Calculated properties

## C₁₄H₁₁NO₄ in C2/c
r2SCAN+rVV10 results
E_form: -0.30 eV/atom

## PbSr₅Te₆ in C2/m
r2SCAN+rVV10 results
E_form: -1.77 eV/atom

## CuZn3W4O16 in P2
r2SCAN+U results
E_form: -2.00 eV/atom

## GdRuIrGe2 in I-4m2
r2SCAN results
E_form: -0.79 eV/atom

## Ag₂Br₈Mn₃ in R3̄m
r2SCAN+U+rVV10 results
E_form: -0.97 eV/atom

## AlBa₂Cu₂F₁₂ in P1̄
r2SCAN results
E_form: -3.17 eV/atom

## Hf2IrGe in P21/m
r2SCAN results
E_form: -0.88 eV/atom

## VMn2Rh in P4/mmm
r2SCAN results
E_form: -0.41 eV/atom

## As₂CaZn in P4/nmm
r2SCAN results
E_form: -0.77 eV/atom

## Cl₄Hg₂Tl in P1
r2SCAN+rVV10 results
E_form: -0.88 eV/atom

## MnGa2WO8 in Cmmm
r2SCAN+U results
E_form: -2.06 eV/atom

## MgO₃₂Si₁₆ in P2/m
r2SCAN results
E_form: -2.91 eV/atom

## Ag₃LaSe₃ in R3̄
r2SCAN+rVV10 results
E_form: -0.90 eV/atom

## P₄SiSnZn₂ in I4̄
r2SCAN results
E_form: -0.33 eV/atom

## Ba2MgAg3Al4 in P-4m2
r2SCAN results
E_form: -0.18 eV/atom

## CeIr₂P₂Th in P3̄m1
r2SCAN results
E_form: -1.37 eV/atom

## Au₂GaNb in P4/mmm
r2SCAN results
E_form: -0.12 eV/atom

## ZrNiGa5 in P4/mmm
r2SCAN results
E_form: -0.43 eV/atom

## AuPt₃Zn₄ in P4/mmm
r2SCAN results
E_form: -0.53 eV/atom

## InNbTa₄ in C2/m
r2SCAN results
E_form: 0.02 eV/atom

## Co₉Ga₄Nd in I4/mcm
r2SCAN results
E_form: -0.17 eV/atom

## MgNpPd₆ in P4/mmm
r2SCAN results
E_form: -0.61 eV/atom

## C₂H₂Cl₄ in P2₁2₁2₁
r2SCAN+rVV10 results
E_form: -0.33 eV/atom

## CuOSSn in P4/nmm
r2SCAN+rVV10 results
E_form: -0.61 eV/atom

## Au2In2Se3S in C2
r2SCAN+rVV10 results
E_form: -0.40 eV/atom

## NiRbS₃U in Cmcm
r2SCAN results
E_form: -1.48 eV/atom

## In₅La₄Zn₃ in Pm
r2SCAN results
E_form: -0.61 eV/atom

## Na3Er2TmO6 in C2/m
r2SCAN results
E_form: -3.13 eV/atom

## Ge₂Ni₄Si₂Zr₃ in Immm
r2SCAN results
E_form: -0.86 eV/atom

## Sr2CaGa2 in P4/mbm
r2SCAN results
E_form: -0.37 eV/atom

## AgBr₃Mg in P3̄1m
r2SCAN+rVV10 results
E_form: -1.16 eV/atom

## B₁₄NiY₄ in P4/mnc
r2SCAN results
E_form: -0.68 eV/atom